Calculated properties

Crystal & System & Method & Remark & Result \\
\hline
clean C54 TiSi$_2$(001) surface & surface Ti atom (bonded to H and 7 Si, and to Si of the adsorbate; level with the adsorbate-free surface's top heavy atom) beside intact adsorbed SiH2(NHtBu)2, surface coverage 0.64 nm⁻² & r2SCAN ΔSCF on r2SCAN+rVV10 geometries & its lab check passed, but had no case like this; the thin slab distorts; the surface is metastable, as it has a lower form; at best metastable, as a reacted form is lower & ΔBE(Ti 2p3/2) vs. the substrate peak 0.49 eV; initial-state term of ΔE$_B$(Ti 2p3/2) relative to the substrate line 0.84 eV; final-state (screening) contribution to the Ti 2p3/2 binding energy shift from the substrate line -0.35 eV \\
fluorinated anatase TiO2(101), with 5.2 terminal F and 5.2 bridging F per nm² & surface Ti atom (bonded to 2 F and 4 O, and to O of the adsorbate; 1.4 Å below the adsorbate-free surface's top heavy atom) beside intact adsorbed iPrOH, coverage 0.86 per nm² & r2SCAN ΔSCF on r2SCAN+rVV10 geometries & its lab check passed, but had no case like this; less sure, as electrons probably drifted into a level that the hole pulls down; less sure for a transition metal in a compound & ΔBE(Ti 2p3/2) vs. the substrate peak 0.70 eV; final-state (screening) contribution to the Ti 2p3/2 binding energy shift from the substrate line 0.27 eV \\
clean TiN(100) surface & surface Ti atom (bonded to 5 N, and to Si of the adsorbate; 0.1 Å below the adsorbate-free surface's top heavy atom) beside intact adsorbed SiCl2, surface coverage 0.86 nm⁻² & r2SCAN ΔSCF on r2SCAN+rVV10 geometries & its lab check passed, but had no case like this & ΔBE(Ti 2p3/2) vs. the substrate peak -0.12 eV; initial-state term of ΔE$_B$(Ti 2p3/2) relative to the substrate line -0.14 eV; final-state (screening) contribution to the Ti 2p3/2 binding energy shift from the substrate line 0.02 eV \\